First-principles data

MoBr₄ + H₂ → MoH₂Br₄ (gas phase, oxidative addition); transition-state theory with Eckart tunneling on ωB97M-V//ωB97X-D3(BJ) (remark: this method missed its lab check on rates; part of the path wasn't followed, so the barrier may be higher; needs a change of spin, so may be far slower; may be far slower at low pressure; a path in another spin may be far faster); log10 per-collision reaction probability (singlet PES, HPL, 100 °C) -30.2; log10 per-collision reaction probability (singlet PES, HPL, 200 °C) -24.5; log10 per-collision reaction probability (singlet PES, HPL, 300 °C) -20.8; log10 per-collision reaction probability (singlet PES, HPL, 400 °C) -18.2